Calculations on LiLaTiO4 (space group P4/nmm) with DFT-r2SCAN (remark: without LO-TO splitting) yield a maximum zone-center phonon frequency (no LO-TO splitting) of 856 cm^-1.
With DFT-HSE06, we obtain for Hg2SnSe4 (space group P-42m) a calculated energy gap of 1.1 eV.
With DFT-r2SCAN, we obtain for orthorhombic AcNiSn₂ (space group Cmcm) an enthalpy of formation of -0.7 eV atom⁻¹.
With DFT-r2SCAN, we obtain for rhombohedral octalithium stannate (space group R3̄) a crystallographic density D_x of 3.45 g cm⁻³, an energy above the lowest-energy combination of other phases of -18 meV/atom and an atomization energy per atom of 4.23 eV atom⁻¹.
With DFT-HSE06, we obtain for orthorhombic Cs₂PbAs₂ (space group Ibam) a calculated minimum direct energy gap of 1.50 eV.
Calculations on KCO3 (space group P-1) with DFT-r2SCAN yield a crystallographic density D_x of 2.12 g cm⁻³ and an atomization energy per atom of 4.93 eV atom⁻¹.
With DFT-r2SCAN, we obtain for B2 PdCu (space group Pm-3m) a crystallographic density D_x of 10.67 g cm⁻³, an energy above the lowest-energy combination of other phases of -15 meV/atom, an atomization energy per atom of 4.12 eV atom⁻¹ and a density of states at the Fermi energy of 0.55 per eV per atom.
Calculations on rhombohedral perovskite lanthanum aluminate (temperature: 600) with Boltzmann equation in PET-MAD (on a structure that the potential relaxed and DFT didn't) yield a mean phonon thermal conductivity κ_ph at 600 K from the Peierls-Boltzmann equation with a learned interatomic potential of 6.60 W m⁻¹ K⁻¹, a highest principal lattice thermal conductivity at 600 K from the Peierls–Boltzmann equation with a machine-learned force field of 7.00 W m⁻¹ K⁻¹, a min. principal κ_L (600 K, BTE, MLIP) of 6.40 W m⁻¹ K⁻¹, a max/min LTC anisotropy at 600 K (MLIP-BTE) of 1.10, an isotopically pure mean κ_L at 600 K (MLIP, BTE) of 6.60 W m⁻¹ K⁻¹ and an avg. phonon linewidth/frequency (600 K, BTE, ML potential) of 4.6 %.
Calculations on trigonal potassium hexafluoroplatinate(IV) (space group P3̄m1) with DFT-r2SCAN yield a crystallographic density D_x of 4.88 g cm⁻³, an energy above the lowest-energy combination of other phases of -73 meV/atom and an atomization energy per atom of 3.79 eV atom⁻¹.
Calculations on BaIr2Al9 (space group P6/mmm) with DFT-r2SCAN yield a phonon-limited resistivity at 300 K along the most conductive direction (r2SCAN) of 13.93 μΩ-cm, a maximum-to-minimum directional resistivity ratio from the r²SCAN functional of 2.02, an electrical resistivity due to phonon scattering at 77 K, calculated with Ziman's formula and the r2SCAN functional of 3.10 μΩ-cm, a temperature coefficient of the phonon-limited resistivity at 300 K in r2SCAN of 0.37 % per K, a τ_Drude (300 K, r2SCAN) of 22.0 fs and a r2SCAN plasma frequency of 3.25 eV.
With DFT-r2SCAN, we obtain for cubic lithium pertechnetate (space group Fd3̄m) a crystallographic density D_x of 3.49 g cm⁻³, an energy above the lowest-energy combination of other phases of 51 meV/atom and an atomization energy per atom of 4.94 eV atom⁻¹.
Calculations on orthorhombic BaVO₃F (space group Pnma) with DFT-r2SCAN yield a mean atomic volume of 14 Å3/atom.